Computed values

At the HSE06 level, Ga5P3Se3 (Pmm2, #25) shows an electron complexity factor (HSE06) of 1, a HSE06 electron effective mass along the lightest direction of 0.16 m0, a largest principal electron effective mass (HSE06) of 0.38 m0, a minimum vertical separation between the two lowest conduction bands near the CBM (HSE06) of 0.19 eV, an assured n-type complexity factor calculated with the HSE06 hybrid functional of 1 and an assured electron DOS mass mde calculated with the HSE06 hybrid functional of 0.24 m0. At the HSE06 level, the yttrium molybdenum oxide YMoO3 (Pnma, #62) (remark: without spin-orbit coupling) shows an electron complexity factor (HSE06) of 0.9, a HSE06 electron effective mass along the lightest direction of 0.95 m0, a largest principal electron effective mass (HSE06) of 1.47 m0, a minimum vertical separation between the two lowest conduction bands near the CBM (HSE06) of 0.31 eV, an assured n-type complexity factor calculated with the HSE06 hybrid functional of 0.9 and an assured electron DOS mass mde calculated with the HSE06 hybrid functional of 1.11 m0. At the HSE06 level, Mg2SnSe4 (Pnma) shows an electron complexity factor (HSE06) of 2.8, a HSE06 electron effective mass along the lightest direction of 0.30 m0, a largest principal electron effective mass (HSE06) of 0.88 m0, a minimum vertical separation between the two lowest conduction bands near the CBM (HSE06) of 0.06 eV, an assured n-type complexity factor calculated with the HSE06 hybrid functional of 1 and an assured electron DOS mass mde calculated with the HSE06 hybrid functional of 0.24 m0. According to HSE06, TlSnI3 (thallium tin triiodide) (Cmcm, #63) has an electron complexity factor (HSE06) of 1.2, a HSE06 electron effective mass along the lightest direction of 0.20 m0, a largest principal electron effective mass (HSE06) of 0.76 m0, a minimum vertical separation between the two lowest conduction bands near the CBM (HSE06) of 0.36 eV, an assured n-type complexity factor calculated with the HSE06 hybrid functional of 1.2 and an assured electron DOS mass mde calculated with the HSE06 hybrid functional of 0.39 m0.